Simulation summary

Task: estimate the MACE-MPA-0 (machine-learned potential) result for Ba3SiO5 (P-43m).
Answer: formation energy -2.95 eV atom⁻¹

Q: What does MS1 give for KAgBiCl6 (C2) (remark: doubtful: it includes the strain energy of another functional's geometry)?
A: The formation energy is -1.01 eV atom⁻¹.

Task: estimate the r2SCAN+SOC result for tetragonal MgPt2Sn (I4/mmm).
Answer: formation energy -0.58 eV atom⁻¹

Q: What does GGA-PBEsol give for hexagonal Be5Ti (P6/mmm)?
A: The formation energy is -0.20 eV atom⁻¹.